r2SCAN+rVV10, harmonic run on hexagonal KGaGe (P63/mmc, no. 194), element: K finished: one-dimensional root-mean-square displacement of potassium at 298 K from r2SCAN = 0.140 Å
r2SCAN+rVV10 with independent particles and r2SCAN+rVV10's gap, where absorption reaches 1 per μm run on rhombohedral Ba2BiBr (R-3m, no. 166), gap: own, wavelength: 2000, thickness: 500 (remark: by direct transitions alone, 0.13 eV above the indirect gap) finished: photon energy at which the absorption coefficient reaches 1 μm⁻¹ = 1.12 eV
r2SCAN+rVV10 run on trigonal K2GeF6 finished: ΔEf = -3.0 eV/atom; vs observed: formation enthalpy -2603 kJ/mol (298 K)
HSE06 run on monoclinic Ca2YNbO6 (P21/c, no. 14) finished: computed electronic band gap = 5.0 eV
HSE06 run on rhombohedral Sr2BiCl (R-3m, no. 166) finished: computed electronic band gap = 1.1 eV
Boltzmann equation in PET-MAD (on a structure that the potential relaxed and DFT didn't) run on tetragonal NaLiSe (P4/nmm, no. 129), temperature: 300 finished: phonon mean free path at 50% cumulative lattice thermal conductivity at 300 K (BTE, machine-learning potential) = 9.8 nm
GW (G0W0@r2SCAN) run on chalcopyrite BeSnAs2 (I-42d, no. 122), start: r²SCAN finished: computed electronic band gap = 1.5 eV
PBEsol, fully quasi-harmonic run on L12 HfAl3 finished: PBEsol orientation-averaged coefficient of linear thermal expansion α at 300 K in the full quasiharmonic approximation = 12.3 10⁻⁶/K
Boltzmann equation in PET-MAD (on a structure that the potential relaxed and DFT didn't) run on tetragonal NaLiS (P4/nmm, no. 129), temperature: 300 finished: phonon mean free path at 50% cumulative lattice thermal conductivity at 300 K (BTE, machine-learning potential) = 8.6 nm
r²SCAN run on L12 LuAl3 finished: net spin moment = 0.0 μB per atom
G0W0@r2SCAN (with r2SCAN's spin-orbit coupling added) run on rhombohedral RbLuSe2 (R-3m, no. 166) finished: computed Eg^dir (G0W0+SOC) = 4.17 eV, lowest direct bandgap relative to the fundamental bandgap (one-shot GW with spin-orbit interaction) = 0.75 eV
PBEsol run on tetragonal NaMgAs (P4/nmm, no. 129), temperature: 300 finished: κ_lat,c (300 K, BTE, PBEsol) = 1.45 W m-1 K-1